DFT results

With GGA-PBEsol, we obtain for the (110) surface of tetragonal LaNiSi (I4_1md) (film thickness 4.4 Å) a density of states within about 0.2 eV of the Fermi level of 0.861 states/eV per atom.
With GGA-PBEsol, we obtain for Bi substituting for Si in zinc-blende SiGe (F-43m) (1 in 16) a theoretical widest gap near the Fermi level of 0.327 eV and a theoretical gap between filled and empty levels of 0.000 eV. In the lab, Si0.5Ge0.5 (alloy, amorphous) shows an optical gap of 1.45 eV (film, hydrogenated a-Si,Ge:H, about 50 at.% Ge, glow discharge, Tauc plot).
With GGA-PBEsol, we obtain for the (110) surface of cubic Li2PdGa (F-43m) (film thickness 6.4 Å) a density of states within about 0.2 eV of the Fermi level of 0.501 states/eV per atom.
Calculations on SnPb3Te4 (Pm-3m) with GGA-PBE yield a density of 7.454 g/cm³, a mean distance to the nearest neighbour of 3.266 Å, a lattice constant a of 6.531 Å, a mean distance from Sn to its 6 nearest neighbours of 3.266 Å and a mean distance from Pb to its 6 nearest neighbours of 3.266 Å.
Calculations on a neutral vacancy on the nickel sublattice (V_Ni) in tetragonal La2Ni2In (P4/mbm) (30-atom host supercell, chemical potentials taken from the elemental phases) with MACE-MPA-0 (machine-learned potential) yield a defect formation energy of 0.49 eV.
Calculations on zinc-site gallium (Ga_Zn) in trigonal MgZnO2 (P3m1) (on 1 of 9 sublattice sites) with BLYP (remark: doubtful: it includes the strain energy of another functional's geometry) yield a substitution energy of 0.67 eV.
Calculations on monoclinic Ga3Al2PSb2As2 (Cm) with PET-OMat-S (machine-learned potential) yield an energy of formation of -0.28 eV/atom.
With GGA-PBE, we obtain for trigonal Mo2Au (P-3m1) a volume of 16.5 Å³/atom.
Calculations on hexagonal Mg2Ni (P6222) with GGA-PBEsol yield a density of states within about 0.4 eV of the Fermi level of 0.501 states/eV per atom.
Calculations on rhombohedral Bi2Te3 (R-3m) with LDA (remark: doubtful: the gap is so narrow that the bands may be inverted) yield a hole mass (harmonic mean over directions) of 0.056 m_e. When it is measured, the hole mass is 0.21 m_e (300 K).
With GGA-PBE, we obtain for orthorhombic ZnCd3Te2Se2 (Fmm2) a density of 5.428 g/cm³, a mean distance to the nearest neighbour of 2.631 Å, a lattice constant a of 8.889 Å, a lattice constant b of 8.949 Å, a lattice constant c of 12.55 Å and a mean distance from Cd to its 4 nearest neighbours of 2.775 Å.
With MACE-MPA-0 (machine-learned potential), we obtain for the (001) surface of B1 MgO (film thickness 17.0 Å) a surface energy of 0.70 J/m2. Experimentally, it has a surface energy of 1.2 J/m² (rock-salt, (001) face).
With LDA (VWN), we obtain for rhombohedral LaY (R-3m) a density of states within about 0.2 eV of the Fermi level of 1.310 states/eV per atom.
With HSE06@PBE, we obtain for the (11-20) surface of GaBN2 (P3m1) (7.2 Å film) an ionization energy of 6.06 eV.
With HSE06@PBE, we obtain for the (001) surface of ZnSnO3 (C2/m) (12.0 Å film) a theoretical band gap of 3.02 eV. Experimentally, ZnSnO3 (phase not stated) has a band gap of 3.5 eV (1e+20 carriers per cm³).
Calculations on a sheet of Sn4Se5S3 (Cm) (1 layer) with vdW-DF2 (remark: doubtful) yield an ionization energy of 6.35 eV.
Calculations on a neutral vacancy on the boron sublattice (V_B) (site 1 of 3) in monoclinic AlB3N2P2 (Cm) (32 atoms per supercell) with HSE06@PBE yield a theoretical gap between filled and empty levels of 0.941 eV, a net spin moment of the cell of 0.999 μB and a largest spin moment on one atom of 0.216 μB.
With PW91, we obtain for the (110) surface of monoclinic HfTiSi2 (P2_1/m) (film thickness 12.0 Å) a theoretical band gap of 0.00 eV.
With HSEsol, we obtain for the (100) surface of orthorhombic HfNF (Pmn2_1) (film thickness 5.0 Å) a theoretical smallest direct gap of 3.215 eV.
Calculations on a neutral vacancy on the carbon sublattice (V_C) in tetragonal Si3C (P-4m2) (32 atoms per supercell) with GGA-PBE yield a mean outward shift of the defect site's first shell of neighbours of -0.070 Å and a largest shift of a host atom of 0.328 Å.
Calculations on trigonal W2Nb2SeS3Te4 (P3m1) with rVV10 (remark: doubtful: the average over energy may be far from the value at the Fermi level itself, and can even change the other way) yield a density of states within about 0.4 eV of the Fermi level of 0.454 states/eV per atom.
With r²SCAN, we obtain for trigonal WMoSe2Te2 (P3m1) a theoretical widest gap near the Fermi level of 0.541 eV and a theoretical gap between filled and empty levels of 0.541 eV.
With PBE+D3(BJ), we obtain for Fe substituting for Mo (next to 6 Se) in W2Mo2S3Se5 (P3m1) (1 in 6) (remark: doubtful: the moment doesn't fit the electron count, so bands are partly filled on this k-mesh) a net spin moment of the cell of 1.885 μB and a largest spin moment on one atom of 1.353 μB.
Calculations on monoclinic Al4As3Sb (Pm) with PET-MAD-S 1.6 (machine-learned potential) yield a volume of 24.5 Å³/atom.